Simulation summary

When the gas-phase abstraction MoOF4 + SiCl3 → MoOF3 + SiCl3F is calculated with transition-state theory with Eckart tunneling on ωB97M-V//ωB97X-D3(BJ) (remark: not checked against measurements; part of the path wasn't followed, so the barrier may be higher; overstated, as the saddle lies below the reactants), the log10 of the reaction efficiency k/k_coll at 100 °C in the high-pressure limit is -4.3, the log10 of the reaction efficiency k/k_coll at 200 °C in the high-pressure limit is -4.6, the log10 of the reaction efficiency k/k_coll at 300 °C in the high-pressure limit is -4.7 and the log10 of the reaction efficiency k/k_coll at 400 °C in the high-pressure limit is -4.8.

When the hydrogen-carbon pair (H_i–C_N) in c-BN (charge 0, atom: N with 4 B at 1.55 to 1.58 Å, 1.9 Å from the defect) is calculated with HSE06 ΔSCF on r²SCAN geometries (remark: such values missed their lab check), the N 1s BE shift vs. pristine crystal is 0.08 eV.

We ran r²SCAN+rVV10 on Au_4 on Ru(0001)-(2×2)-O (0.25 ML, hcp sites) (adsorption only, no surface reaction) (remark: this method missed its lab check; a larger cell may hold a lower, longer shape; the slab's magnetism may be an artefact) and found that its energy of the heaped or upright form less the flat-lying form is 0.29 eV.

When an O atom (bonded to 1 In and 3 Zn; 2.71 Å from the defect) at an O vacancy holding one H (charge -1; as H on metal; the missing O was bonded to 1 In, 1 Ga and 2 Zn; nearest metals Zn at 1.8 Å, In at 2.0 Å, Ga at 2.2 Å, Zn at 2.3 Å and In at 3.4 Å) in melt-quenched amorphous InGaZnO4 (quench rate 270 K/ps) is calculated with DFT-r2SCAN (remark: not checked against measurements; a learned potential made the glass; it may ionize in a larger cell; metals trap two of the electrons, and in HSE06 such forms are almost never as stable as charge +1; includes a lasting rearrangement of the glass; without the cell's charged background, about 0.2 eV higher per unit of positive charge; with the core hole its sign may differ), the initial-state O 1s binding energy relative to the average for oxygen in the defect-free film is -0.08 eV and the defect-induced initial-state shift in the O 1s binding energy of the same atom is -0.03 eV.

When a w-Al0.67Sc0.33N(0001) capacitor with RuO2-terminated SrRuO3(001) electrodes under short-circuit boundary conditions (8 cation planes thick, ordered alloy with zigzag chains of the rarer cation, cubic perovskite SrRuO3 strained to fit the film, single domain) is calculated with r²SCAN+rVV10 (remark: not checked against measurements), the bulk-averaged out-of-plane polar cation–anion offset Δz_bulk is 0.50 Å.

When CH2NH2 adsorbed on Al/Co-terminated CoAl(110) is calculated with rev-vdW-DF2 (remark: this method missed its lab check), the formation energy relative to CH4(g), NH3(g) and H2(g) is 0.46 eV.

When the removal of one surface atom as NH3(g) on GaN(0001) surface precovered with 3/4 ML OH and 1/4 ML H2O atop Ga, with 1.9 HF per nm² then adsorbed (simulation cell with a 1.05 nm² cross-section parallel to the surface) is calculated with r²SCAN+rVV10 (remark: not checked against measurements; an upper bound; the polar slab has an unscreened field; the starting surface has a lower form), the lowest-energy removal cost among the sites examined, any ligands taken off the surface is 2.38 eV.

When an ordered monolayer of the carboxylic acid C11H5F17O2 (R-COOH → RCOO* + H*, R = 1H,1H,2H,2H-perfluorodecyl, H* on a surface anion) on anatase-type TiO2 with a clean exposed (101) plane (grafting density 3.45 molecules/nm², 2 per simulation cell) is calculated with rev-vdW-DF2 (remark: this kind of calculation missed its lab check; such changes were mostly too negative), the Φ_coated − Φ_uncoated (step in E_vac at zero band bending) is 0.53 eV.

We ran DFT-PBEsol on a (001) superlattice of rutile TiO2 and HfO2 (5 and 1 cation planes in turn, stress-free, space group C2/m, the ideal rutile cell's axes a ≤ b) (remark: not checked against measurements; the rutile cell can't hold a distortion that may lower it) and found that its unit-cell edge length a is 4.638 Å, its unit-cell edge length b is 4.638 Å, its lattice constant c is 2.990 Å, its cell volume per formula unit is 32.17 Å³ and its largest cell-angle deviation Δθ_max from 90° is 0.6 deg.

When the etch step (*Si)SiF3 → *SiF + SiF2(g) (SiF2 leaving; once the site has reacted with 2 HF) on Si(100)-(2×1):H with one H on each dimer atom (simulation cell with a 1.18 nm² cross-section parallel to the surface) is calculated with RPBE//r²SCAN+rVV10 (remark: not checked against measurements), the E_rxn to the adsorbed product state is 1.41 eV.

We ran optB88-vdW//rev-vdW-DF2 on the reaction SiIOC(CH3)(CHC(CH3)(O))* → acac* + SiI* on Si-terminated CoSi2(111) (acac: acetylacetonate) (remark: the same calculation in rev-vdW-DF2 missed its lab check) and found that its transition-state energy relative to the adsorbed reactant is 1.28 eV.

We ran r²SCAN+rVV10 on wurtzite AlN with 12.5% Mg and 12.5% Si on the cation sublattice (zero stress, one Al36Mg6Si6N48 special quasirandom structure (SQS)) and found that its mean in-plane Born effective charge of Al (plane normal to c) is 2.55 e, its mean BEC of Al along c is 2.70 e, its mean in-plane Born effective charge of Si (plane normal to c) is 3.10 e, its mean BEC of Si along c is 3.18 e, its mean in-plane Born effective charge of Mg (plane normal to c) is 1.81 e and its mean BEC of Mg along c is 1.97 e.

We ran DFT-PBEsol on S at the Σ7 (111) twist grain boundary in fcc Cu (segregant areal density 0.86 nm^-2) (remark: the same calculation in r2SCAN missed its lab check) and found that its most negative segregation energy among the sites, from the most stable site in bulk Cu (negative = attractive) is -0.49 eV.

When the reaction Ti(N(CH3)2)2* → Ti(N(CH3)2)* + N(CH3)2* on Si/Ti-terminated C54-TiSi2(131) (axes a < b < c) is calculated with RPBE//rev-vdW-DF2 (remark: this method puts whole depositions too far uphill), the surface reaction energy ΔE, each adsorbate in its own cell is 0.95 eV.

We ran HSE06 ΔSCF on r²SCAN+rVV10 geometries on an O atom (bonded to C and Ti; one of 4 alike) of intact adsorbed Ti(OEt)4 on α-cristobalite SiO2(101) with 4.9 single silanols per nm² (coverage 0.61 per nm²) (remark: its lab check passed, but had no case like this) and found that its O 1s XPS binding energy referred to the vacuum level of the surface before adsorption and calibrated to a single measured peak is 536.62 eV and its O 1s binding energy shift relative to the substrate peak is -1.33 eV.

We ran LC-ωPBE-D3(BJ)/SMD//B3LYP-D4 on hydrolytic cleavage of the silicon–nitrogen bond of the SiCN model compound Si(CH3)(OH)2-NHSiH3 facilitated by aqueous H3PO4 (3 extra explicit H2O, [etchant] = 1 M, associative pathway) (remark: this method missed its lab check; ωB97M-V's Si-N barriers are far below those from measured etch rates) and found that its Gibbs energy of activation at 25 °C taken as the largest increase from the reactants or any preceding minimum is 44.9 kJ/mol and its decadic logarithm of the Eyring–Polanyi rate per bond in s⁻¹ at 25 °C with etchant at 1 mol dm⁻³ is 4.9.